Computed values

PBE+D3(BJ) predicts that neutral Se_Mo in ordered Mo0.5W0.5Se2 (space group P-3m1, #164) (36-atom cell, from the pure elements) has an E_form of 4.89 eV.
PET-OMat-S (machine-learned potential) gives a neutral Ga vacancy (site 1 of 8) in Ga4Se3S (space group P3m1) (48-atom cell, from the pure elements) (remark: doubtful: it includes the strain energy of another functional's geometry) an E_form of 1.96 eV.
PBE gives neutral Si_Sn in ordered Sn0.25Si0.75 (space group P-4m2, #115) (32-atom cell, Si-rich) an E_form of 0.16 eV.
r²SCAN+D4 gives a neutral Te vacancy (6-fold site) in Sb2Te3 (space group R-3m) (35-atom cell, Te-rich) (remark: doubtful: it includes the strain energy of another functional's geometry) an E_form of 1.84 eV.
PBE gives a neutral Te vacancy (next to 3 Sb) in a sheet of Bi2Sb2Se3Te3 (20-atom cell, from the pure elements) an E_form of 1.17 eV.
revTPSS predicts that a neutral Li interstitial in TaWS2Se2 (space group P-6m2) (24-atom cell, from the pure elements) (remark: doubtful: it includes the strain energy of another functional's geometry) has an E_form of -1.52 eV.
PBE+D3 predicts that neutral S_Se (site 1 of 2) in ordered GaSe0.5S0.5 (space group P3m1, #156) (32-atom cell, from the pure elements) (remark: doubtful: it includes the strain energy of another functional's geometry) has an E_form of -0.38 eV.
PBEsol predicts that a neutral Si-on-C antisite in Ge4SiC (space group P3m1) (24-atom cell, from the pure elements) (remark: doubtful: it includes the strain energy of another functional's geometry) has an E_form of -2.31 eV.
PBEsol gives a neutral Ba vacancy (site 1 of 2) in Ba3TaTi2O9 (space group Cmmm) (30-atom cell, from the pure elements) an E_form of 4.02 eV.
PBE predicts that neutral Ti_Hf in C1 Hf1 N2 Ti2 (space group I4/mmm, #139) (30-atom cell, from the pure elements) (remark: doubtful: it includes the strain energy of another functional's geometry) has an E_form of -0.39 eV.
PBEsol predicts that neutral Nb_Si in Nb1 Si2 (space group P3212, #153) (27-atom cell, Nb-rich) has an E_form of 1.28 eV.
GFN1-xTB (tight binding) gives neutral V_Pt in Pt (27-atom cell, from the pure elements) an E_form of -0.34 eV. As measured, Pt (fcc, Fm-3m) has a vacancy formation energy of 1.35 eV.